Calculated properties

orthorhombic AgRb2As (Cmcm) | evGW0 | computed band gap: 2.29 eV
EuRhGeH (P4/nmm) | r2SCAN | formation energy: -0.83 eV per atom